- hexagonal Co3HfB2 (P6/mmm, hexagonal), r2SCAN structure: HSE06 (remark: the lattice has imaginary phonons at 295 K in one or more functionals) a-axis ρ₀λ figure of merit in the constant-mean-free-path approximation 27.2 ×10⁻¹⁶ Ω m², c-axis ρ₀λ figure of merit in the constant-mean-free-path approximation 6.11 ×10⁻¹⁶ Ω m², ρ0λ from the directionally averaged conductivity in the constant-mean-free-path approximation 12.6 ×10⁻¹⁶ Ω m²
- hexagonal Cu4Zr3Si2 (P-62m, hexagonal), r2SCAN structure: HSE06 a-axis ρ₀λ figure of merit in the constant-mean-free-path approximation 32.6 ×10⁻¹⁶ Ω m², c-axis ρ₀λ figure of merit in the constant-mean-free-path approximation 29.1 ×10⁻¹⁶ Ω m², ρ0λ from the directionally averaged conductivity in the constant-mean-free-path approximation 31.3 ×10⁻¹⁶ Ω m²
- Nb3Au2 (I4/mmm), r2SCAN structure: LAK a-axis ρ₀λ figure of merit in the constant-mean-free-path approximation 11.0 ×10⁻¹⁶ Ω m², c-axis ρ₀λ figure of merit in the constant-mean-free-path approximation 17.1 ×10⁻¹⁶ Ω m², ρ0λ from the directionally averaged conductivity in the constant-mean-free-path approximation 12.4 ×10⁻¹⁶ Ω m²
- ScCuSi (Pnma), r2SCAN structure, axes b < a < c: r2SCAN a-axis ρ₀λ figure of merit in the constant-mean-free-path approximation 54.5 ×10⁻¹⁶ Ω m², ρλ along the b axis at constant λ 28.8 ×10⁻¹⁶ Ω m², c-axis ρ₀λ figure of merit in the constant-mean-free-path approximation 28.7 ×10⁻¹⁶ Ω m², ρ0λ from the directionally averaged conductivity in the constant-mean-free-path approximation 34.1 ×10⁻¹⁶ Ω m²